Computed values

r2SCAN predicts that an In atom (bonded to 6 O; 2.71 Å from the defect) at interstitial H (charge +1; as a hydroxyl; nearest metals In at 2.5 Å, In at 2.7 Å, In at 2.7 Å, Ga at 2.7 Å and Ga at 2.8 Å) in non-crystalline InGaZnO4 (remark: not checked against measurements; a learned potential made the glass; without the cell's charged background, about 0.2 eV higher per unit of positive charge; with the core hole its sign may differ) has an initial-state In 1s core-level shift (CLS) from the mean In binding energy in the defect-free film of 0.30 eV and an In 1s binding energy shift without final-state effects, relative to the same atom in the absence of the defect of 0.07 eV.